Within rVV10, a sheet of MnC2O6 [R-3] (1 layer) is found to have a cleavage energy of 0.31 J/m2.

the (001) Al2As2GaP surface [Immm] (film thickness 17.0 Å) was studied in optB88-vdW, where its density of states within about 0.2 eV of the Fermi level equals 0.398 states/eV per atom.

Within r²SCAN, the neutral Se vacancy (VSe) in a sheet of SbSe3Si (pure-element reservoirs, 30-atom supercell) is found to have a formation energy of 1.98 eV.

A neutral P vacancy (next to 2 Al and 2 In) in InAlP2 [Aem2] (32-atom cell, from the pure elements) was studied in MS-PBEl (remark: doubtful: it includes the strain energy of another functional's geometry), where its formation energy equals 3.35 eV.